First-principles data

When a neutral Tl antisite on the Te site in tetragonal Cu₂TlTe₂ [I4/mmm] (25-atom cell) is calculated with BLYP, the electronic DOS in a window of about ±0.4 eV centered on the Fermi energy is 0.381 states/eV per atom.
We ran DFT (r2SCAN) on a neutral Ge antisite on the Ni site (next to 4 Ge, 4 Pt and 2 Si) in monoclinic Pt₂Ni₂SiGe₃ [Pm] (32-atom cell) and found that its electronic DOS in a window of about ±0.4 eV centered on the Fermi energy is 0.343 states/eV per atom.
When GeSi3 [R-3m] is calculated with r²SCAN+D3(BJ), the electronic DOS in a window of about ±0.4 eV centered on the Fermi energy is 0.439 states/eV per atom.
We ran DFT (PBE) on Pt-site Sb (next to 2 Se and 4 Te) in monoclinic Pt₅SSe₅Te₄ [Cm] (20% Sb) and found that its electronic DOS in a window of about ±0.4 eV centered on the Fermi energy is 0.339 states/eV per atom.
We ran DFT (r2SCAN) on O-site F in corundum V₂O₃ (1 in 24) and found that its electronic DOS in a window of about ±0.4 eV centered on the Fermi energy is 0.445 states/eV per atom, its spin polarization near E_F is 98.98 %, its total spin magnetic moment of the cell is 33 μ_B and its largest local magnetic moment (spin contribution) is 1.639 μ_B.
We ran DFT (PBE) on Ti6TaNbSi8 [Cmmm] and found that its electronic DOS in a window of about ±0.4 eV centered on the Fermi energy is 0.603 states/eV per atom and its formation energy referenced to the Pmmm phases of Ti₃TaSi₄ and Ti₃NbSi₄ is -0.006 meV/atom.
We ran SCAN on Sn substituting for Sb in Li2RuSb2 [Cmcm] (25% Sn) and found that its electronic DOS in a window of about ±0.4 eV centered on the Fermi energy is 0.497 states/eV per atom.
When Br-site Se in hexagonal Ti₂PBr [P6̄m2] (under +2% of biaxial strain in the (0001) plane (on the ordered crystal's own axes), 25% Se) is calculated with WC, the electronic DOS in a window of about ±0.4 eV centered on the Fermi energy is 0.845 states/eV per atom.